## Al3GaO4 (space group C2), -2% biaxial strain in the (001) plane
PBEsol results
orientationally averaged effective hole mass (harmonic average): 1.004 m0
median energy of optical transitions: 6.578 eV
strain energy Es: 10.34 meV per atom
average in-plane stress (tensile positive): -6.357 GPa

## VHf2S6 (space group R-3), at 2 GPa
r2SCAN+D3(BJ) results
spin polarisation in the vicinity of the Fermi level: 91.21 %
maximum atom-resolved spin moment: 1.210 Bohr magnetons

## Ga3Tl3Se4Te2, nanosheet
r2SCAN results
calculated E_gap: 0.77 eV

## FeLaSi3 (space group I4mm), -4.5% axial strain in the [110] direction
HSE06 results
calculated E_gap: 0.00 eV